Calculated properties

According to a mean-field microkinetic model on rev-vdW-DF2 (worse than guessing on published processes), thermal ALD of rhodium films on Rh(111) from Rh(CH2CHCH2)3, with N2O as the second reactant (doses: 10 Pa for 2 s then 100 Pa for 10 s, with 5 s purges) (remark: this model missed its lab check; the precursor already loosens a ligand as it lands; the model has no sink for the precursor's carbon, so any that stays limits growth; no growth of Rh, with solid C favoured; that may be false, as this functional puts deposition too far uphill) has a net growth per cycle of rhodium at a deposition temperature of 200 °C of 0.13 atoms/nm².